First-principles data

(100)-oriented TaNi3 surface (Pmmn, orthorhombic), 4.3 Å film by DFT (PBE) => work function Φ 4.89 eV